Calculated properties

amorphous HfO2 with 6.7 OH per nm², carrying the product of O-H* + WF6 → O-WF5* + HF, reaction WF5* + H2 → WHF4* + HF, 1.19 nm² cell, gas at 10 Pa by transition-state theory on rev-vdW-DF2//r2SCAN+rVV10 (remark: not checked against measurements; one patch of a glass that a learned potential made; the precursor's own reaction is doubtful) => log10 of the net rate per site in s⁻¹, ignoring competing reactions (150 °C) -16.9, log10 of the net rate per site in s⁻¹, ignoring competing reactions (250 °C) -13.3, log10 of the net rate per site in s⁻¹, ignoring competing reactions (350 °C) -10.8, log10 of the net rate per site in s⁻¹, ignoring competing reactions (450 °C) -9.0